Calculations on CoGa2O4 in Fd-3m (on the lattice of MnGa2O4) with GGA-PBEsol yield a conduction-band effective mass of 0.34 mₑ. With GGA-PBE, we obtain for Li6F5Br in P2/m (at 2 GPa) a conduction-band effective mass of 0.76 mₑ. Calculations on O10 Ta3 V1 in Pm, no. 6 (at 3 GPa) with DFT-LDA (remark: doubtful) yield a conduction-band effective mass of 1.72 mₑ. With DFT-LDA, we obtain for O4 Pb1 Ti1 in Cmmm, no. 65 (+2.4% biaxial (001) strain at constant perpendicular cell length) a conduction-band effective mass of 0.26 mₑ. With GLLB-SC, we obtain for Sn3N4 in I-43d a conduction-band effective mass of 0.12 mₑ. With r²SCAN, we obtain for ordered CdSe0.25Te0.75 in I-42m, no. 121 a conduction-band effective mass of 0.09 mₑ. With GLLB-SC, we obtain for Mg6 Se8 Sn1 Zn1 in C2/m, no. 12 ((001)-plane biaxial strain: -3%) a conduction-band effective mass of 0.33 mₑ. With rev-vdW-DF2, we obtain for Bi4 Ge1 Te7 in P-3m1, no. 164 (+3.6% [11-20] uniaxial strain) (remark: doubtful: the gap is so narrow that the bands may be inverted) a conduction-band effective mass of 0.11 mₑ. When Bi4 Ge1 Te7 (P-3m1) is measured, the electron mass is 0.27 m_e (298 K, conductivity mass, strongly degenerate n-type, plasma-edge reflectivity). Calculations on O6 Sn1 Sr1 Y2 in R32, no. 155 with PW91 yield a conduction-band effective mass of 0.43 mₑ. With vdW-DF, we obtain for Li2TaAsO6 in R3 a conduction-band effective mass of 0.72 mₑ. With GFN1-xTB (tight binding), we obtain for C6 Si5 Zr1 in P3m1, no. 156 a conduction-band effective mass of 2.33 mₑ. With GGA-PBE, we obtain for a sheet of GaTe a conduction-band effective mass of 0.27 mₑ. Calculations on Br1 Hg1 in I4/mmm, no. 139 (under uniaxial strain of +1.6% in the [100] direction, other dimensions fixed) with optB88-vdW yield a conduction-band effective mass of 0.35 mₑ. With r²SCAN, we obtain for K1 La1 O6 Ti2 in Fm-3m, no. 225 (in the KLaHf2O6 lattice) a conduction-band effective mass of 0.70 mₑ. With r²SCAN, we obtain for In1 O6 Sr2 Ta1 in I4/m, no. 87 a conduction-band effective mass of 0.62 mₑ. Calculations on Br5 Cd1 Cs3 in I4/mcm, no. 140 (in the Cs3ZnBr5 lattice) with GGA-PBEsol yield a conduction-band effective mass of 0.42 mₑ. Calculations on SnSi3O8 in C2/m with WC yield a conduction-band effective mass of 0.37 mₑ. Calculations on ordered AlSe0.25S0.75 in P3m1, no. 156 with PBE+D3(BJ) yield a conduction-band effective mass of 0.51 mₑ. Calculations on Mo1 S2 Se6 W3 in P3m1, no. 156 ((0001)-plane biaxial strain: +1.6%) with DFT-LDA (remark: doubtful: the gap is so narrow that the bands may be inverted) yield a conduction-band effective mass of 0.66 mₑ. Calculations on ZrTi3O8 in C222 (+0.5% uniaxial strain along [010]) with r²SCAN+rVV10 yield a conduction-band effective mass of 0.70 mₑ. With GGA-PBE, we obtain for MgGeN2 in P21/c (+2% biaxial strain in the (010) plane, other dimensions held) a conduction-band effective mass of 0.21 mₑ. Calculations on Br6 Cs1 Ge2 Rb1 in P4/mmm, no. 123 (in the CsRbSn2Br6 lattice) with GGA-PBE yield a conduction-band effective mass of 0.22 mₑ. With GGA-PBEsol, we obtain for ordered Hf0.5Zr0.5O2 in Pmmn, no. 59 a conduction-band effective mass of 0.89 mₑ. With r²SCAN, we obtain for Rb2LiLuCl6 in R-3m (on the lattice of Cs2LiLuCl6) (remark: doubtful: the result may have an error that comes from the set-up or the analysis) a conduction-band effective mass of 0.80 mₑ. With DFT-LDA, we obtain for Cl4 Zr1 in P2/c, no. 13 (at 4 GPa) a conduction-band effective mass of 1.10 mₑ. Calculations on Ge1 Hf1 O14 Sc4 Si2 in Cm, no. 8 with GGA-PBEsol yield a conduction-band effective mass of 2.32 mₑ. Calculations on As1 B1 N2 in R3m, no. 160 with DFT-LDA (remark: doubtful) yield a conduction-band effective mass of 0.81 mₑ. Calculations on Sn2WO5 in C2/m with GGA-PBE yield a conduction-band effective mass of 0.83 mₑ. Calculations on Al2SeS in P-6m2 (+1.5% biaxial strain in the (0001) plane) with PBE+D3(BJ) (remark: doubtful: the result may have an error that comes from the set-up or the analysis) yield a conduction-band effective mass of 0.75 mₑ. Calculations on Hg1 Se6 Zn5 in Pm, no. 6 ((001)-plane biaxial strain: -1%) with mBJ yield a conduction-band effective mass of 0.18 mₑ. With r²SCAN, we obtain for ordered Sc0.5In0.5N in C2/m, no. 12 (+4.5% biaxial (001) strain at constant perpendicular cell length) a conduction-band effective mass of 0.14 mₑ. With GGA-PBEsol, we obtain for Cd2 S8 Se1 Te1 Zn8 in Pm, no. 6 (-1.5% [100] uniaxial strain) a conduction-band effective mass of 0.14 mₑ.